First-principles data

[DFT (r2SCAN)] potassium metaarsenate in Pbcm, No. 57: net magnetization = 0.00 μB/atom
[r²SCAN+rVV10] BaSb2O4 in C222_1, No. 20: net magnetization = 0.00 μB/atom
[hybrid DFT (HSE06)] ilmenite-type calcium tin oxide: net magnetization = 0.00 μB/atom
[DFT (PBE)] Cs2Ba2Cr3F12 in C2/m, No. 12: net magnetization = 0.63 μB/atom
[r²SCAN+U] Sr2BiFeO6 in I4/m, No. 87: net magnetization = 0.00 μB/atom
[DFT (r2SCAN)] Cs2Ni3Sb4 in Cmcm, No. 63: net magnetization = 0.00 μB/atom
[DFT (r2SCAN)] PuVO4 in I4_1/amd, No. 141: net magnetization = 0.00 μB/atom
[DFT (r2SCAN)] LiOs2P2 in I4/mmm, No. 139: net magnetization = 0.00 μB/atom
[r²SCAN+rVV10] GdTiSi in P4/nmm: net magnetization = 0.00 μB/atom
[DFT (r2SCAN)] Rh3TlPbTe2 in R-3m, No. 166: net magnetization = 0.00 μB/atom
[DFT (r2SCAN)] phosphoryl nitride in R32, No. 155: net magnetization = 0.00 μB/atom
[DFT (r2SCAN)] BaLa2O4 in P2_1/m, No. 11: net magnetization = 0.00 μB/atom
[r²SCAN+U] Ra3CoO5 in P63mc: net magnetization = 0.00 μB/atom
[DFT (r2SCAN)] CaUO4 in R-3m: net magnetization = 0.00 μB/atom
[r²SCAN+rVV10] Cs2ZnPdF6 in I4/mmm: net magnetization = 0.00 μB/atom
[DFT (r2SCAN)] Li2MnF5 in C2/c, No. 15: net magnetization = 0.00 μB/atom